DFT results

formula & system & functional & remark & Ga-Ga distance at the transition state (a bond that the reaction forms) [Å] & Cl-N distance at the transition state (a bond that the reaction forms) [Å] & Ga-Cl distance at the transition state (a bond that the reaction breaks) [Å] & lower bound on the transition state's imaginary frequency [cm-1] \\
\hline
clean (11-20)-oriented GaN surface & reaction GaCl3(g) → GaCl2* + Cl* (dissociative adsorption; GaCl2 goes to the Ga atom and Cl to the N atom) at two bonded surface atoms (bare Ga and bare N), 1.14 nm² cell & r2SCAN+rVV10 & its electronic state is in doubt & 3.24 & 2.06 & 3.42 & 274 \\